First-principles data

formula & symmetry & case & theory & remark & result \\
\hline
monoclinic ordered CuIn$_{0.5}$Ga$_{0.5}$SeTe & C2 & - & PET-OMAD-S (machine-learned potential) & - & minimum optical phonon frequency ω$_{min}$ at the Γ point (imaginary modes negative) 50.77 cm-1 \\
hexagonal CaAuSb & P6$_{3}$mc & uniaxial strain ∥ [1$\bar{1}$00]: +2.4%, transverse dimensions constant & sX-LDA & - & computed band gap 0.00 eV \\
tetragonal BaCu$_{2}$As$_{2}$ & P4/mmm & at the lattice parameters of BaPd$_{2}$As$_{2}$ & DFT-HSE06 & without LO-TO splitting & highest Γ-point phonon frequency 147 cm-1 \\
MgCd2HgSe4 & I-42m & +1.2% biaxial strain in the (001) plane & PET-MAD-S 1.6 (machine-learned potential) & - & minimum optical phonon frequency ω$_{min}$ at the Γ point (imaginary modes negative) 35.16 cm-1 \\
cubic GaB$_{3}$N$_{4}$ & P$\bar{4}$3m & - & B3LYP & - & G$_{H}$ 246.1 GPa; Hill Young's modulus E$_{H}$ 584.1 GPa; highest Γ-point phonon frequency of the simulation cell 1041 cm-1; ΔE$_{mix}$ vs. F$\bar{4}$3m GaN and F$\bar{4}$3m BN 366.4 meV/atom; Poisson's ratio ν$_{H}$ in the Hill approximation 0.187; H$_{V}$ (empirical estimate) 37.16 GPa \\
tetragonal Sr$_{2}$EuAl & P4mm & - & SevenNet-0 (machine-learned potential) & - & minimum optical phonon frequency ω$_{min}$ at the Γ point (imaginary modes negative) 45.21 cm-1 \\
tetragonal ordered CuSn$_{0.5}$Ge$_{0.5}$P$_{2}$ & I$\bar{4}$ & - & DFT-r2SCAN & - & density 4.646 g cm⁻³; ⟨d$_{NN}$⟩ 2.300 angstrom; length of lattice vector a 5.413 angstrom; cell length c 10.79 angstrom; mean Cu-site bond distance (CN = 4) 2.260 angstrom \\
Ba2ZnTeO6 & Fm-3m & - & DFT-PBEsol & doubtful & static dielectric constant ε$_{0}$ 20.1 \\